Simulation summary

We ran PBEsol on r2SCAN+rVV10 geometries on a shorted capacitor of monoclinic (P21/c) ZrO2 (001) between Ni(001) electrodes (8 cation planes thick, clamped to the polar phase's lattice, twofold axis a along the polar phase's long axis, fcc Ni strained to fit the film, abrupt single-domain model) (remark: not checked against measurements) and found that its energy relative to the same capacitor with a polar film is -68 meV per formula unit and its part of the energy relative to the polar capacitor that comes from the two interfaces and the field is -0.22 J/m².